Calculated properties

Ti$_{37}$Al$_{27}$C$_{36}$ (amorphous), NM calculation, pair cutoffs r$_{i}$ + r$_{j}$ + 0.45 Å from covalent radii
functional: r²SCAN
remark: a learned potential made the glass
average first-shell Al-Al distance: 2.71 Å
mean bond length between neighboring aluminum and carbon atoms: 2.06 Å
average first-shell C-C distance: 1.45 Å
mean bond length between neighboring aluminum and titanium atoms: 2.89 Å
mean bond length between neighboring carbon and titanium atoms: 2.21 Å
average first-shell Ti-Ti distance: 3.10 Å